crystal, symmetry, theory, remark, ΔEf [eV/atom]
CuGeP2, I-42d, DFT-LDA, doubtful: it includes the strain energy of another functional's geometry, -0.06
Heusler HfPd2Sn, Fm-3m, BEEF-vdW, -, -0.66
HfIrCu, Cmcm, r2SCAN+rVV10, -, -0.66
tetragonal TiCu4Al3, P4/mmm, r2SCAN+SOC, -, -0.27
rhombohedral BaS2O6, R3, SevenNet-0+D3(BJ) (machine-learned potential), -, -1.86
Ba2SnS4, Ama2, PBEsol+D3, doubtful: it includes the strain energy of another functional's geometry, -1.54
CoNiSn4, P4/mmm, DFT (PBEsol), -, -0.19
tetragonal ordered InP0.5Sb0.5, I-42d, DFT-LDA, -, -0.15
rhombohedral CaHfN2, R-3m, SOGGA, -, -0.93
RbGaGeBr2Cl4, C2, SCAN+rVV10, -, -1.32
Cs2K3NaH4F2, C2, r2SCAN+D4, -, -1.12
MoMn2Al, Fm-3m, MS2, doubtful, -0.07